Relaxed structures from a DFT study of an O vacancy near the interface of Al2O3 on Si(001)

They can include metastable forms and reference structures, such as a clean host or a free molecule. Learned potentials proposed many of the starting structures, and made any amorphous part.

A reaction's end (Al54H5O92Si104, charge +1), relaxed in r2SCAN:
255
Lattice="10.8885 0 0 0 10.8885 0 0.0498 0.3116 31.9149" pbc="T T T"
O 4.059 7.103 0.099
Si 0.265 5.314 0.498
Si 6.018 10.44 0.5
Si 8.376 2.583 0.577
Si 5.129 5.938 0.554
Si 7.75 8.774 0.631
Si 10.697 0.424 0.7
Si 2.585 3.221 0.654
Si 3.061 8.263 0.704
Si 1.403 6.969 1.797
Si 6.831 6.987 1.842
Si 6.874 1.34 1.856
Si 1.454 1.569 1.921
Si 9.603 4.172 1.861
Si 9.499 9.691 1.897
Si 4.113 4.353 1.979
Si 4.325 9.688 1.994
Si 5.524 2.849 3.15
Si 8.237 5.598 3.15
Si 2.859 0.176 3.215
Si 0.053 8.314 3.17
Si 0.036 2.861 3.308
Si 2.721 5.669 3.308
Si 8.219 0.139 3.356
Si 5.56 8.279 3.368
Si 6.881 4.225 4.529
Si 1.439 9.686 4.534
Si 4.171 1.546 4.593
Si 1.402 4.253 4.638
Si 9.581 6.96 4.559
Si 9.591 1.507 4.67
Si 4.127 6.966 4.665
Si 6.896 9.647 4.709
Si 5.518 5.568 5.936
Si 0.095 0.132 5.952
Si 5.507 0.167 5.983
Si 2.791 2.884 5.96
Si 8.218 2.898 5.964
Si 0.042 5.617 5.967
Si 2.771 8.35 5.966
Si 8.268 8.287 6.007
Si 1.437 1.504 7.321
Si 6.876 1.527 7.339
Si 4.16 4.233 7.312
Si 9.582 4.249 7.33
Si 6.871 6.926 7.327
Si 1.424 6.974 7.326
Si 4.135 9.691 7.334
Si 9.633 9.673 7.328
Si 2.78 0.147 8.699
Si 8.262 0.151 8.673
Si 0.059 2.867 8.673
Si 5.506 2.888 8.684
Si 2.806 5.601 8.664
Si 8.232 5.592 8.702
Si 0.083 8.33 8.698
Si 5.509 8.312 8.672
Si 4.152 1.513 10.022
Si 1.434 4.236 10.011
Si 9.597 6.981 10.035
Si 6.896 9.67 10.021
Si 9.598 1.509 10.07
Si 6.873 4.231 10.055
Si 4.163 6.947 10.053
Si 1.424 9.679 10.08
Si 5.551 0.176 11.351
Si 2.779 2.855 11.366
Si 8.204 2.858 11.422
Si 0.078 5.617 11.354
Si 5.562 5.617 11.425
Si 2.791 8.298 11.409
Si 8.241 8.319 11.417
Si 0.057 0.143 11.456
Si 4.19 4.184 12.68
Si 9.57 4.291 12.686
Si 4.216 9.686 12.666
Si 1.438 1.523 12.782
Si 6.859 1.484 12.819
Si 1.414 6.935 12.769
Si 6.933 6.967 12.836
Si 9.553 9.675 12.827
Si 10.878 2.942 14.027
Si 2.851 5.522 14.001
Si 2.885 11 14.042
Si 5.484 2.872 14.148
Si 5.557 8.411 14.095
Si 8.307 5.573 14.205
Si 0.023 8.279 14.151
Si 8.178 11.021 14.245
Si 1.458 4.198 15.349
Si 4.19 6.954 15.267
Si 1.482 9.669 15.352
Si 4.119 1.498 15.537
Si 9.548 1.627 15.471
Si 6.873 4.194 15.52
Si 9.625 6.945 15.662
Si 6.8 9.678 15.7
Si 0.508 0.599 16.394
Si 2.175 2.303 16.557
Si 2.709 8.13 16.606
Si 0.54 5.816 16.743
Si 5.735 5.89 16.654
Si 5.616 0.446 17.034
Si 8.033 2.704 16.973
Si 8.009 8.093 17.012
O 1.596 7.023 17.146
O 6.881 6.912 17.292
O 7.008 1.384 17.475
H 0.193 0.336 17.834
H 4.971 5.333 17.791
O 3.603 8.705 17.814
O 2.157 2.39 18.226
O 0.453 5.067 18.207
O 8.468 3.333 18.386
O 8.576 8.718 18.389
O 5.2 0.401 18.685
Al 0.995 3.628 19.244
Al 7.034 0.839 19.327
Al 1.6 0.871 19.25
O 1.514 10.045 19.327
Al 3.721 8.217 19.459
O 8.789 0.582 19.592
O 0.331 2.043 19.703
O 2.407 4.629 19.733
O 5.416 7.557 19.651
Al 1.106 6.038 19.779
O 5.277 4.683 19.891
O 7.893 5.574 19.865
Al 8.656 9.602 19.913
Al 7.832 3.746 20.014
O 2.223 7.453 20.016
O 6.671 2.346 20.145
Al 6.208 6.076 20.103
O 10.664 7.217 20.135
O 6.912 10.12 20.226
Al 4.39 11.08 20.326
Al 0.853 8.781 20.367
O 2.892 1.114 20.489
Al 9.841 1.538 20.635
O 0.122 4.685 20.551
Al 3.816 4.422 20.696
Al 9.102 6.604 20.728
O 4.268 9.397 20.67
O 10.161 9.63 20.824
Al 6.016 8.723 20.94
O 8.056 8.088 21.108
O 9.053 3.054 21.187
O 5.299 0.752 21.75
Al 5.917 2.511 21.759
O 4.157 3.03 21.804
O 6.099 6.565 21.846
O 10.616 0.913 22.068
Al 2.747 1.922 22.062
O 6.904 4.047 22.058
O 3.359 5.498 22.104
O 1.364 9.197 22.137
Al 10.434 4.405 22.177
O 9.05 5.658 22.264
O 1.476 3.156 22.378
Al 10.638 10.019 22.534
O 6.174 9.166 22.723
Al 4.643 6.446 22.807
Al 8.154 8.476 22.904
Al 6.597 10.967 22.901
O 7.152 1.769 23.007
Al 8.266 3.132 22.994
Al 2.14 4.642 23.072
O 0.679 5.592 23.103
Al 7.21 5.573 23.106
O 9.947 8.329 23.214
O 3.966 7.95 23.291
O 8.283 10.28 23.259
O 2.153 0.924 23.361
Al 2.4 8.734 23.433
O 10.014 3.14 23.474
Al 0.37 1.784 23.558
O 5.459 5.514 24.037
Al 10.848 6.995 23.977
O 7.608 7.165 23.972
H 5.291 2.787 24.315
O 7.9 4.341 24.341
Al 4.934 9.184 24.283
O 10.715 10.829 24.264
O 3.01 4.016 24.461
O 5.619 10.886 24.459
O 1.428 7.825 24.596
O 3.16 9.758 24.726
Al 9.088 10.514 24.849
Al 4.712 4.238 24.865
Al 2.099 0.434 25.11
Al 5.019 1.404 25.236
O 0.995 2.052 25.333
O 10.189 6.168 25.382
Al 8.822 5.06 25.626
Al 7.36 7.688 25.668
O 5.672 8.321 25.657
O 8.493 9.08 25.703
O 3.393 1.571 25.76
Al 2.239 3.168 25.934
O 8.514 0.662 26.176
Al 1.961 8.432 26.223
O 1.395 10.212 26.447
O 1.808 4.951 26.481
O 7.656 6.092 26.458
O 5.844 2.044 26.637
O 4.446 4.377 26.598
O 9.839 4.223 26.833
O 3.434 7.441 26.795
Al 0.243 5.736 26.933
Al 7.348 1.395 27.226
Al 3.292 5.718 27.151
O 0.771 7.509 27.197
Al 5.145 8.114 27.437
Al 8.189 9.749 27.385
O 7.221 8.282 27.682
O 2.67 2.931 27.809
Al 4.677 2.889 27.777
Al 0.373 10.853 27.767
Al 9.657 2.985 28.03
O 9.898 9.715 27.961
O 7.94 2.671 28.222
Al 7.579 6.583 28.19
O 7.026 10.892 28.224
O 5.618 6.558 28.3
O 10.575 1.508 28.361
O 4.655 9.454 28.37
O 9.419 6.864 28.506
Al 10.61 8.125 28.491
O 0.512 5.21 28.694
O 4.383 1.362 28.807
O 3.268 5.292 28.932
O 1.767 10.924 28.936
Al 2.65 1.532 28.985
O 5.57 3.794 29.02
Al 1.867 4.2 29.103
Al 5.425 10.762 29.144
O 7.941 5.233 29.319
Al 4.975 5.427 29.47
Al 7.255 3.656 29.584
Al 9.792 5.41 29.633
O 9.903 3.518 29.712
O 0.545 8.566 29.884
O 1.604 2.636 29.979
Al 10.793 2.04 30.223
Al 1.384 9.921 30.388
O 5.709 10.936 30.846
O 0.358 0.387 31.041
O 5.561 5.564 31.061
O 7.537 3.164 31.187
O 10.299 6.042 31.157
H 8.22 8.714 31.158
H 3.477 2.936 31.491
O 2.64 9.609 31.473
O 1.545 4.599 31.848
O 9.779 1.968 31.892

A reaction's end (Al54H5O92Si104, charge +1), relaxed in r2SCAN:
255
Lattice="10.8885 0 0 0 10.8885 0 0.0498 0.3116 31.9149" pbc="T T T"
O 4.062 7.101 0.099
Si 0.256 5.306 0.508
Si 5.128 5.929 0.543
Si 6.016 10.436 0.505
Si 8.367 2.576 0.579
Si 7.752 8.773 0.63
Si 10.694 0.419 0.709
Si 2.583 3.217 0.654
Si 3.062 8.259 0.701
Si 1.404 6.966 1.794
Si 6.835 6.979 1.832
Si 6.874 1.334 1.862
Si 1.457 1.564 1.922
Si 9.6 4.162 1.867
Si 9.5 9.685 1.901
Si 4.117 4.348 1.976
Si 4.326 9.68 1.996
Si 5.529 2.848 3.148
Si 8.241 5.596 3.147
Si 2.865 0.173 3.214
Si 0.061 8.313 3.169
Si 0.043 2.857 3.309
Si 2.727 5.667 3.303
Si 8.225 0.136 3.358
Si 5.568 8.272 3.363
Si 6.889 4.223 4.526
Si 1.448 9.684 4.532
Si 4.18 1.544 4.59
Si 1.412 4.251 4.633
Si 9.59 6.957 4.554
Si 9.601 1.502 4.67
Si 4.136 6.961 4.66
Si 6.904 9.641 4.705
Si 5.529 5.566 5.933
Si 0.109 0.131 5.95
Si 5.519 0.166 5.977
Si 2.803 2.884 5.955
Si 8.231 2.897 5.958
Si 0.055 5.617 5.96
Si 2.785 8.348 5.961
Si 8.281 8.286 6.002
Si 1.452 1.504 7.316
Si 6.892 1.525 7.331
Si 4.175 4.231 7.308
Si 9.598 4.247 7.322
Si 6.887 6.925 7.321
Si 1.439 6.973 7.318
Si 4.15 9.69 7.327
Si 9.648 9.67 7.323
Si 2.799 0.149 8.691
Si 8.28 0.152 8.665
Si 0.079 2.87 8.665
Si 5.524 2.887 8.676
Si 2.825 5.604 8.657
Si 8.252 5.591 8.693
Si 0.102 8.33 8.69
Si 5.529 8.315 8.664
Si 4.176 1.509 10.015
Si 1.458 4.236 10.003
Si 6.893 4.233 10.043
Si 4.184 6.951 10.042
Si 9.62 6.978 10.024
Si 6.918 9.671 10.014
Si 9.619 1.511 10.057
Si 1.446 9.679 10.069
Si 5.574 0.174 11.348
Si 0.107 5.62 11.345
Si 0.083 0.148 11.439
Si 2.81 2.858 11.355
Si 8.226 2.86 11.406
Si 5.585 5.622 11.412
Si 2.818 8.305 11.4
Si 8.264 8.316 11.403
Si 4.22 4.191 12.67
Si 9.593 4.293 12.665
Si 4.242 9.684 12.669
Si 1.47 1.523 12.764
Si 6.883 1.491 12.808
Si 1.449 6.94 12.758
Si 6.955 6.971 12.825
Si 9.582 9.674 12.802
Si 0.023 2.945 13.995
Si 2.888 5.529 13.995
Si 2.918 11.013 14.041
Si 5.519 2.888 14.142
Si 0.061 8.293 14.129
Si 5.582 8.405 14.102
Si 8.336 5.579 14.182
Si 8.203 11.012 14.213
Si 1.478 4.207 15.323
Si 4.233 6.935 15.289
Si 1.524 9.666 15.347
Si 9.596 1.602 15.417
Si 4.148 1.524 15.533
Si 6.923 4.2 15.516
Si 9.655 6.96 15.621
Si 6.831 9.69 15.688
Si 0.551 0.601 16.38
Si 2.191 2.326 16.547
Si 2.744 8.124 16.606
Si 0.555 5.831 16.705
Si 5.802 5.893 16.682
Si 8.115 2.681 16.914
Si 5.658 0.479 17.013
Si 8.064 8.114 16.984
O 1.615 7.027 17.137
O 6.934 6.944 17.285
O 7.07 1.392 17.457
H 0.219 0.375 17.828
H 5.086 5.326 17.847
O 3.615 8.697 17.831
O 2.118 2.434 18.218
O 0.441 5.091 18.169
O 8.656 3.31 18.297
O 8.672 8.735 18.341
O 5.22 0.467 18.66
Al 1.601 0.906 19.227
Al 0.934 3.661 19.235
Al 7.067 0.837 19.311
O 1.519 10.087 19.366
Al 3.722 8.2 19.473
O 8.812 0.583 19.621
Al 1.058 6.084 19.74
O 5.385 7.476 19.71
O 0.352 2.057 19.767
O 2.335 4.673 19.754
Al 8.029 3.718 19.899
O 7.874 5.518 19.861
Al 8.682 9.573 19.888
O 5.185 4.62 19.993
O 2.203 7.475 20.025
O 6.779 2.415 20.062
O 10.64 7.262 20.124
O 6.933 10.064 20.102
Al 6.18 5.982 20.189
Al 4.402 0.224 20.284
Al 0.85 8.811 20.393
O 2.912 1.18 20.482
O 10.882 4.756 20.48
O 4.29 9.428 20.62
Al 9.867 1.497 20.692
Al 9.117 6.543 20.738
Al 3.705 4.487 20.758
O 10.155 9.65 20.848
Al 6.029 8.724 20.892
O 8.06 8.05 21.085
O 9.109 3.052 21.201
O 5.429 0.784 21.616
Al 6.084 2.495 21.702
O 4.142 2.977 21.944
O 6.115 6.515 21.903
Al 2.519 1.926 22.034
O 10.627 0.898 22.135
O 6.891 4.026 22.146
O 1.503 3.355 22.193
Al 10.488 4.371 22.159
O 3.377 5.524 22.174
O 1.351 9.215 22.171
O 9.043 5.611 22.279
Al 10.594 9.99 22.574
O 6.178 9.172 22.669
O 7.291 1.721 22.922
H 4.346 3.113 22.943
Al 4.673 6.468 22.892
Al 8.131 8.435 22.885
Al 6.625 10.962 22.878
Al 8.308 3.155 23.026
Al 2.109 4.726 23.127
O 0.649 5.647 23.085
Al 7.196 5.546 23.168
O 9.931 8.309 23.22
O 3.972 7.981 23.307
O 8.281 10.227 23.265
O 2.035 1.03 23.419
O 10.068 3.12 23.503
Al 2.397 8.743 23.461
Al 0.234 1.652 23.759
Al 10.831 7.005 24.015
O 7.595 7.159 23.992
O 5.453 5.523 24.12
Al 4.925 9.258 24.287
O 10.632 10.803 24.323
O 7.939 4.329 24.379
O 5.612 10.96 24.389
O 2.949 4.047 24.477
O 1.422 7.841 24.63
O 3.173 9.843 24.652
Al 4.752 4.127 24.851
Al 9.009 10.47 24.884
Al 5.049 1.612 25.053
Al 2.177 0.451 25.175
O 10.192 6.16 25.414
O 0.968 2.001 25.459
Al 8.819 5.066 25.671
Al 7.319 7.68 25.685
O 5.65 8.369 25.662
O 8.471 9.045 25.746
O 3.422 1.597 25.777
Al 2.249 3.16 25.963
O 8.48 0.64 26.19
Al 1.918 8.394 26.287
O 1.79 4.942 26.52
O 7.641 6.095 26.477
O 1.418 10.184 26.457
O 5.829 2.018 26.617
O 4.401 4.348 26.6
O 3.411 7.434 26.803
O 9.824 4.216 26.868
Al 0.232 5.714 26.973
Al 7.303 1.371 27.23
Al 3.299 5.699 27.151
O 0.731 7.492 27.244
Al 8.165 9.729 27.426
Al 5.123 8.114 27.455
Al 4.66 2.849 27.742
O 7.177 8.27 27.712
O 2.641 2.915 27.831
Al 0.366 10.849 27.761
Al 9.629 2.963 28.05
O 9.888 9.706 27.975
O 7.916 2.639 28.233
Al 7.545 6.57 28.213
O 7.004 10.872 28.248
O 5.585 6.534 28.292
O 10.555 1.491 28.378
O 4.622 9.426 28.415
Al 10.575 8.117 28.54
O 9.374 6.868 28.558
O 0.483 5.204 28.729
O 4.363 1.341 28.812
O 3.244 5.288 28.94
O 1.748 10.914 28.943
Al 2.635 1.524 29.004
O 5.54 3.762 29.013
Al 1.851 4.187 29.093
Al 5.399 10.749 29.157
O 7.911 5.203 29.32
Al 4.95 5.394 29.462
Al 7.221 3.625 29.584
O 9.879 3.5 29.728
Al 9.759 5.391 29.655
O 0.521 8.557 29.926
O 1.587 2.63 29.998
Al 10.781 2.028 30.23
Al 1.374 9.914 30.397
O 5.699 10.937 30.857
O 0.353 0.38 31.054
O 5.548 5.55 31.051
O 7.52 3.154 31.195
O 10.271 6.025 31.179
H 8.226 8.72 31.157
H 3.475 2.936 31.49
O 2.64 9.608 31.474
O 9.77 1.958 31.904
O 1.539 4.597 31.866

A reaction's end (Al54H5O92Si104, charge +1), relaxed in r2SCAN:
255
Lattice="10.8885 0 0 0 10.8885 0 0.0498 0.3116 31.9149" pbc="T T T"
O 4.093 7.137 0.075
Si 0.253 5.405 0.516
Si 5.16 5.973 0.546
Si 6.047 10.441 0.497
Si 8.398 2.604 0.574
Si 2.624 3.276 0.605
Si 3.091 8.309 0.648
Si 7.791 8.792 0.611
Si 10.72 0.455 0.672
Si 6.9 1.353 1.845
Si 1.457 7.014 1.79
Si 6.873 7.009 1.824
Si 1.472 1.623 1.88
Si 9.654 4.167 1.861
Si 9.538 9.71 1.874
Si 4.131 4.397 1.966
Si 4.348 9.704 1.98
Si 5.545 2.865 3.123
Si 8.28 5.614 3.128
Si 2.889 0.215 3.178
Si 0.084 8.339 3.156
Si 8.252 0.149 3.336
Si 0.082 2.877 3.314
Si 2.746 5.691 3.307
Si 5.588 8.289 3.35
Si 6.917 4.236 4.499
Si 9.621 6.971 4.542
Si 1.479 9.712 4.506
Si 4.205 1.561 4.574
Si 1.441 4.268 4.638
Si 9.629 1.508 4.653
Si 4.169 6.976 4.656
Si 6.931 9.654 4.688
Si 0.135 0.137 5.937
Si 2.833 2.891 5.95
Si 8.254 2.902 5.936
Si 5.561 5.57 5.92
Si 2.81 8.366 5.942
Si 5.545 0.175 5.959
Si 0.077 5.629 5.957
Si 8.304 8.293 5.987
Si 1.481 1.504 7.306
Si 6.921 1.527 7.314
Si 4.211 4.23 7.299
Si 9.62 4.246 7.307
Si 6.917 6.925 7.309
Si 1.469 6.981 7.304
Si 4.18 9.694 7.313
Si 9.678 9.669 7.309
Si 8.306 0.147 8.649
Si 2.853 5.601 8.641
Si 5.554 8.31 8.65
Si 2.824 0.142 8.681
Si 0.102 2.865 8.651
Si 5.556 2.878 8.668
Si 8.276 5.583 8.683
Si 0.127 8.325 8.681
Si 4.208 1.494 10.004
Si 9.648 1.498 10.044
Si 1.487 4.226 9.987
Si 6.921 4.222 10.039
Si 4.212 6.941 10.03
Si 9.651 6.961 10.012
Si 6.948 9.66 10
Si 1.476 9.665 10.062
Si 5.598 0.148 11.34
Si 2.838 2.842 11.337
Si 0.139 5.604 11.337
Si 0.109 0.13 11.429
Si 8.256 2.843 11.396
Si 5.605 5.608 11.405
Si 2.843 8.281 11.394
Si 8.289 8.293 11.385
Si 1.511 1.497 12.747
Si 4.234 4.177 12.661
Si 9.632 4.268 12.655
Si 4.272 9.646 12.667
Si 6.909 1.469 12.789
Si 1.481 6.911 12.764
Si 6.98 6.952 12.815
Si 9.615 9.636 12.783
Si 0.073 2.918 13.978
Si 2.905 5.492 14.02
Si 2.946 10.974 14.03
Si 5.536 2.867 14.116
Si 0.094 8.264 14.131
Si 5.598 8.358 14.115
Si 8.365 5.558 14.161
Si 8.223 10.964 14.175
Si 9.646 1.534 15.339
Si 4.256 6.885 15.33
Si 1.503 4.16 15.359
Si 1.563 9.631 15.355
Si 4.174 1.494 15.505
Si 6.948 4.173 15.481
Si 9.685 6.919 15.614
Si 6.854 9.662 15.676
Si 0.568 0.555 16.387
Si 2.233 2.264 16.57
Si 2.762 8.081 16.642
Si 0.566 5.783 16.741
Si 5.852 5.845 16.713
Si 8.177 2.63 16.794
Si 5.701 0.482 16.993
Si 8.096 8.086 16.959
O 1.623 6.988 17.148
O 6.96 6.927 17.293
O 7.127 1.377 17.393
H 0.193 0.302 17.81
H 5.202 5.261 17.923
O 3.63 8.638 17.875
O 8.814 3.308 18.109
O 2.249 2.342 18.236
O 0.438 5.048 18.206
O 8.716 8.706 18.304
O 5.259 0.534 18.643
Al 1.006 3.611 19.242
Al 1.684 0.815 19.276
Al 7.089 0.872 19.291
O 1.495 10 19.351
Al 3.674 8.204 19.542
O 8.819 0.577 19.574
O 0.421 1.994 19.692
Al 8.21 3.685 19.701
O 2.406 4.658 19.693
O 7.857 5.45 19.822
Al 1.053 6.032 19.807
O 5.302 7.368 19.818
Al 8.671 9.589 19.82
O 6.847 2.535 19.869
O 6.919 10.033 19.986
O 2.169 7.446 20.082
Al 6.174 5.899 20.224
O 10.592 7.166 20.158
Al 4.54 0.25 20.31
O 5.24 4.437 20.28
Al 0.791 8.768 20.424
O 2.966 1.024 20.532
Al 9.916 1.484 20.616
O 0.135 4.657 20.567
O 4.363 9.456 20.607
Al 9.034 6.543 20.759
O 10.095 9.569 20.806
Al 3.618 4.389 20.855
Al 6.072 8.705 20.855
O 9.183 3.04 21.021
O 7.934 7.98 21.058
Al 5.8 2.881 21.3
O 5.718 0.96 21.542
O 4.026 2.931 21.823
O 10.659 0.844 22.025
O 6.115 6.292 21.953
Al 2.619 1.842 22.092
Al 10.271 4.255 22.136
O 3.246 5.46 22.23
O 1.243 9.165 22.18
O 8.91 5.544 22.255
O 1.407 3.111 22.4
O 6.873 3.655 22.464
Al 10.406 9.975 22.572
O 6.153 9.147 22.651
Al 4.614 6.383 22.872
Al 8.092 8.384 22.889
O 8.349 10.178 22.907
Al 6.659 10.961 22.873
Al 1.998 4.583 23.183
O 0.512 5.477 23.156
Al 7.186 5.459 23.239
O 3.925 7.935 23.191
O 9.876 8.199 23.18
O 2.049 0.819 23.371
Al 2.321 8.664 23.42
Al 8.138 2.949 23.519
O 9.908 3.018 23.48
Al 0.264 1.647 23.616
O 7.592 1.338 23.91
Al 10.784 6.93 24.009
O 7.542 7.129 24.026
O 5.401 5.493 24.143
Al 4.855 9.166 24.225
H 5.308 2.834 24.343
O 5.464 10.881 24.277
O 10.433 10.908 24.26
O 2.939 3.981 24.534
O 7.887 4.349 24.586
O 1.394 7.73 24.594
O 3.096 9.656 24.73
Al 8.722 10.902 24.7
Al 4.637 4.226 24.959
Al 2.152 0.387 25.117
Al 5.074 1.413 25.192
O 0.959 1.971 25.374
O 10.141 6.222 25.478
O 8.153 9.372 25.495
O 3.428 1.509 25.628
O 5.53 8.322 25.641
Al 7.259 7.804 25.69
Al 8.767 5.186 25.807
Al 2.176 3.108 25.977
Al 1.911 8.418 26.207
O 8.529 0.758 26.374
O 1.357 10.205 26.402
O 1.708 4.914 26.532
O 7.573 6.208 26.536
O 5.803 2.065 26.662
O 4.42 4.458 26.681
O 3.342 7.393 26.861
O 9.797 4.344 26.995
Al 0.227 5.77 27.025
Al 3.155 5.659 27.244
O 0.714 7.55 27.219
Al 7.296 1.486 27.347
Al 8.15 9.912 27.275
Al 5.003 8.14 27.421
O 7.226 8.403 27.594
O 2.77 2.808 27.659
Al 0.316 10.94 27.668
Al 4.628 2.911 27.805
O 9.863 9.769 27.866
Al 9.611 3.054 28.123
Al 7.517 6.737 28.247
O 7.894 2.768 28.326
O 6.964 10.95 28.277
O 10.523 1.568 28.4
O 5.595 6.697 28.404
O 4.577 9.504 28.351
Al 10.553 8.222 28.482
O 9.328 7.003 28.605
O 4.376 1.41 28.922
Al 2.627 1.626 28.943
O 0.486 5.421 28.853
O 1.72 11.017 28.872
O 5.521 3.858 29.039
O 3.196 5.312 29.061
Al 5.372 10.787 29.154
O 7.886 5.333 29.367
Al 4.936 5.487 29.483
Al 7.181 3.766 29.644
Al 9.708 5.538 29.674
O 9.932 3.614 29.782
Al 1.709 4.56 29.753
O 0.496 8.655 29.881
O 1.604 2.745 29.952
Al 10.815 2.084 30.196
Al 1.404 9.988 30.312
O 5.699 10.891 30.863
O 0.417 0.453 31.033
O 5.563 5.557 31.074
H 8.251 8.732 31.139
O 7.528 3.247 31.23
O 10.234 6.133 31.228
H 3.512 3.017 31.435
O 2.654 9.628 31.409
O 1.607 4.728 31.654
O 9.772 1.975 31.878
